Simulation summary

| compound | case | functional | remark | result |
|---|---|---|---|---|
| pristine (100) surface of TiN | (2,4-dimethylpentadienyl)(ethylcyclopentadienyl)ruthenium adsorbed on a full inhibitor layer of ethanol (bound by EtOH → C2H5O* + ½ H2; 6.7 per nm²), less one molecule per cell,, supercell area 1.78 nm², p_gas = 10 Pa | transition-state theory on rev-vdW-DF2//r2SCAN+rVV10 | not checked against measurements; with estimated vibrations | log10 of the equilibrium fractional coverage by the intact molecule at 250 °C, ignoring reactions -10.0 |
| clean C54-TiSi₂(001) | tetrakis(dimethylamido)hafnium adsorbed on a full inhibitor layer of trimethoxy(propyl)silane (bound by Si(nPr)(OMe)3 → SiC5H13O2* + CH3O*; 1.3 per nm²), less one molecule per cell,, supercell area 1.57 nm², p_gas = 10 Pa | transition-state theory on r2SCAN+rVV10 | not checked against measurements; the slab has a lower form; with estimated vibrations | log10 of the equilibrium fractional coverage by the intact molecule at 250 °C, ignoring reactions 0.0 |
| SiOCH, modeled as methylated amorphous SiO₂ with 2.8 Si-CH₃ and 1.4 OH per nm² | tricarbonyl(1,3-cyclohexadiene)ruthenium adsorbed on a full inhibitor layer of butylphosphonic acid (bound by BuPO3H2 + OH* → PC4H10O3* + H2O; 0.7 per nm²), supercell area 1.45 nm², p_gas = 10 Pa | transition-state theory on rev-vdW-DF2//r2SCAN+rVV10 | not checked against measurements; one patch of a glass that a learned potential made; the slab may have a lower form; with estimated vibrations | log10 of the equilibrium fractional coverage by the intact molecule at 250 °C, ignoring reactions -9.2 |
| O-precovered Mo(110) (θ = 0.5 ML, threefold hollows, 2×1 structure) | tricarbonyl(2,3-dimethylbutadiene)ruthenium adsorbed, supercell area 1.12 nm², p_gas = 10 Pa | transition-state theory on rev-vdW-DF2//r2SCAN+rVV10 | not checked against measurements; includes a rearrangement of the surface | log10 of the equilibrium fractional coverage by the intact molecule at 250 °C, ignoring reactions 0.0 |
| AlN(0001) with three NH₂ and one NH₃ per four surface Al atoms | (benzene)(1,3-cyclohexadiene)ruthenium adsorbed, supercell area 1.00 nm², p_gas = 10 Pa | transition-state theory on HSE06-D3(BJ)//r2SCAN+rVV10 | not checked against measurements; the polar slab has an unscreened field | log10 of the equilibrium fractional coverage by the intact molecule at 250 °C, ignoring reactions -7.7 |
| bare Ru(0001) surface | MoCl5 adsorbed on a full inhibitor layer of (dimethylamino)trimethylsilane (bound by SiMe3(NMe2) → SiC5H14N* + ½ H2; 1.9 per nm²), supercell area 1.57 nm², p_gas = 10 Pa | transition-state theory on optB88-vdW//r2SCAN+rVV10 | not checked against measurements; the inhibitors move aside, over an unknown barrier; with estimated vibrations | log10 of the equilibrium fractional coverage by the intact molecule at 400 °C, ignoring reactions 0.0 |
| bare W(110) surface | MoF6 adsorbed on a full inhibitor layer of butanethiol (bound by BuSH → C4H9* + S* + ½ H2; 2.7 per nm²), supercell area 1.48 nm², p_gas = 10 Pa | transition-state theory on optB88-vdW//r2SCAN+rVV10 | not checked against measurements; the inhibitors move aside, over an unknown barrier; with estimated vibrations | log10 of the equilibrium fractional coverage by the intact molecule at 400 °C, ignoring reactions 0.0 |
| hydroxylated m-ZrO₂(1̄11), bridging OH coverage 4.5 nm⁻² | bis(ethylcyclopentadienyl)ruthenium adsorbed on a full inhibitor layer of acetylacetone (enol) (bound by Hacac + OH* → C5H7O2* + H2O; 3.0 per nm²), supercell area 1.33 nm², p_gas = 10 Pa | transition-state theory on HSE06-D3(BJ)//r2SCAN+rVV10 | not checked against measurements; with estimated vibrations | log10 of the equilibrium fractional coverage by the intact molecule at 250 °C, ignoring reactions -8.4 |
| amorphous Al2O3 with 7.2 OH per nm² | butyltrihydroxysilane adsorbed, 1.11 nm² cell, gas at 10 Pa | transition-state theory on ωB97M-V//r2SCAN+rVV10 | not checked against measurements; one patch of a glass that a learned potential made; the slab has a lower form | log10 of the equilibrium fractional coverage by the intact molecule at 250 °C, ignoring reactions 0.0 |
| amorphous Si3N4 with 4.3 NH2 and 4.3 NH per nm² | diethyl disulfide adsorbed, 1.16 nm² cell, gas at 10 Pa | transition-state theory on HSE06-D3(BJ)//r2SCAN+rVV10 | not checked against measurements; one patch of a glass that a learned potential made; the slab has a lower form | log10 of the equilibrium fractional coverage by the intact molecule at 250 °C, ignoring reactions -5.2 |
| bare Cu(111) | (dimethylamino)dimethyl(3,3,3-trifluoropropyl)silane adsorbed, 0.88 nm² cell, gas at 10 Pa | transition-state theory on optB88-vdW//r2SCAN+rVV10 | not checked against measurements; crowded by its periodic images | log10 of the equilibrium fractional coverage by the intact molecule at 250 °C, ignoring reactions -5.9 |
| a-HfO₂ with an OH site density of 6.7 sites/nm² | tricarbonyl(trimethylenemethane)ruthenium adsorbed on a full inhibitor layer of acetic acid (bound by AcOH + OH* → C2H3O2* + H2O; 6.7 per nm²), less one molecule per cell,, supercell area 1.19 nm², p_gas = 10 Pa | transition-state theory on ωB97M-V//r2SCAN+rVV10 | not checked against measurements; one patch of a glass that a learned potential made; with estimated vibrations | log10 of the equilibrium fractional coverage by the intact molecule at 250 °C, ignoring reactions -9.1 |